Ti4C3N in Pm-3m by HSE06 => Hill-averaged Poisson ratio 0.192, polycrystalline longitudinal sound velocity 10.70 km/s, aggregate shear-wave velocity VS 6.609 km/s, θD from the mean sound velocity 1015 K
TaW in #35 by PBEsol => electron-phonon mass enhancement parameter λ 0.400, conduction-electron mean free path at 300 K 9.820 nm